DFT results

Formula & Symmetry & Case & Method & Remark & Result \\
\hline
SnSi5C6 & P3m1 & Ga substituting for Si (site 1 of 5), 1 in 15 & PBE+D3(BJ) & doubtful: it includes the strain energy of another functional's geometry & ΔE$_{sub}$ 2.19 eV \\
Sn$_{2}$SiGeO$_{8}$ & No. 47 & - & r²SCAN & doubtful: the cell and its end members may not have kept one structure & enthalpy of mixing ΔH$_{mix}$ from the Pmmm end members SnGeO$_{4}$ and SnSiO$_{4}$ -1.906 meV atom⁻¹ \\